Calculated properties

[HSE06] Ga2ZrMg [No. 123]: density of states within about 0.2 eV of the Fermi level = 0.232 states/eV per atom, mean Fermi velocity = 9.393 10⁵ m/s
[LDA] ordered Zn0.2Cd0.8S0.4Te0.6 [No. 160]: volume = 28 Å³ per atom
[MACE-MPA-0 (machine-learned potential)] In5GaN6 [P2/m]: formation energy = 0.2 eV per atom
[MACE-MPA-0 (machine-learned potential)] Ru2YGeAs [No. 107]: formation energy = -0.7 eV per atom